DFT results

Crystal	Method	Remark	Result
largely disordered LaPt on amorphous ZrO2 with 4.5 O/nm² between them	DFT (r2SCAN)	a learned potential made the glass	vacuum work function of the separated metal slab 3.161 eV
crystalline IrOs on amorphous Al2O3	DFT (r2SCAN)	a learned potential made the glass	vacuum work function of the separated metal slab 5.455 eV; unrelaxed work of adhesion 1.388 J/m2
crystalline Ta3HfN4 on amorphous ZrO2 with 7 O/nm² between them	DFT (r2SCAN)	a learned potential made the glass	vacuum work function of the separated metal slab 5.960 eV
crystalline Ta$_{3}$W on Al$_{2}$O$_{3}$	DFT (r2SCAN)	a learned potential made the glass	vacuum work function of the separated metal slab 4.759 eV; unrelaxed work of adhesion 3.220 J/m2